Calculated properties

* Mo in place of one Si atom in the top plane of the Mo/Si-terminated tetragonal MoSi2(110) surface: rev-vdW-DF2 (remark: this method missed its lab check on pure metals) substitution energy (Mo taken from solid Mo, Si returned to solid Si) 0.64 eV, segregation energy (from the like site 4.5 Å deep, negative if this site is favored) -2.35 eV